HSE06 predicts that GaSnO2Cl (space group P21/m, No. 11) has a calculated lowest direct bandgap of 4.03 eV, a calculated SOC-corrected band gap of 3.98 eV and a calculated minimum direct band gap with spin-orbit coupling of 4.01 eV.

r2SCAN+rVV10 gives C16H18FNO2 (space group C2) a nitrogen electric field gradient (Vzz) of 3.13 ×10²¹ V/m², an EFG asymmetry (N) of 0.19, a magnitude of CQ(N) of 1.55 MHz, a highest NQR transition frequency for N of 1.24 MHz, a fluorine electric field gradient (Vzz) of 27.1 ×10²¹ V/m² and an EFG asymmetry (F) of 0.15.

HSE06 predicts that Te2SO4F6 (space group P212121, No. 19) has a calculated lowest direct bandgap of 5.73 eV, a calculated SOC-corrected band gap of 5.52 eV and a calculated minimum direct band gap with spin-orbit coupling of 5.55 eV.

r2SCAN+rVV10 predicts that In2(O2)F6 (space group Fmmm) has a mean Bader atomic volume of indium of 11.5 Å^3, a mean Bader atomic volume of oxygen of 15.7 Å^3 and a mean Bader atomic volume of fluorine of 16.0 Å^3.